o-HfO$_{2}$ (space group No. 29), hafnium vacancy (VHf) by PBE0 (remark: v_Hf(-4) may not be converged; v_Hf can rearrange into a lower defect) → metastable E(3-/4-) - E$_{VBM}$ 2.25 eV
hafnon (HfSiO$_{4}$), nitrogen on the oxygen site paired with phosphorus on the silicon site (NO–PSi) by r²SCAN (remark: N_O–P_Si(-4) has rearranged away from the named sites; some electrons of N_O–P_Si(-4) may be the host's own) → metastable E(3-/4-) - E$_{VBM}$ 5.26 eV
2H-AlN, oxygen on the nitrogen site paired with sulfur on the nitrogen site (ON–SN) by PBE0 → metastable E(2+/+) - E$_{VBM}$ 4.68 eV, metastable E(+/0) - E$_{VBM}$ 4.67 eV
bromellite (BeO), boron on the beryllium site paired with an oxygen vacancy (BBe–VO) by HSE06 (remark: B_Be–v_O(-5) can rearrange into a lower defect; B_Be–v_O(-5) is lower with its parts further apart; some electrons of B_Be–v_O(-5) may be the host's own; B_Be–v_O(-5) may not be converged; B_Be–v_O can rearrange into a lower defect) → metastable E(4-/5-) - E$_{VBM}$ 8.86 eV, metastable E$_{CBM}$ - E(4-/5-) 0.71 eV
monoclinic ZrO$_{2}$, chlorine on the oxygen site (ClO) by PBE0 (remark: the host may rearrange around Cl_O(+3)) → metastable E(3+/2+) - E$_{VBM}$ 1.10 eV
β-Si$_{3}$N$_{4}$ (space group No. 176), hydrogen in an interstitial position paired with oxygen in an interstitial position (H$_{\mathrm{i}}$–O$_{\mathrm{i}}$) by r²SCAN → metastable E(+/0) - E$_{VBM}$ 0.35 eV, metastable E(2-/3-) - E$_{VBM}$ 3.63 eV
bixbyite In2O3 (space group Ia-3), C on O's site next to interstitial H by HSE06 → metastable E(2+/+) - E$_{VBM}$ 2.12 eV, metastable E$_{CBM}$ - E(2+/+) 0.49 eV, metastable E(0/-) - E$_{VBM}$ 2.22 eV, metastable E$_{CBM}$ - E(0/-) 0.38 eV
α-Al$_{2}$O$_{3}$ (space group No. 167), carbon on the oxygen site paired with copper in an interstitial position (C$_{\mathrm{O}}$–Cu$_{\mathrm{i}}$) by HSE06 (remark: the host may rearrange around C_O–Cu_i(+3); a level of C_O–Cu_i may be missing) → metastable E(3+/2+) - E$_{VBM}$ 2.42 eV, metastable E$_{CBM}$ - E(3+/2+) 5.69 eV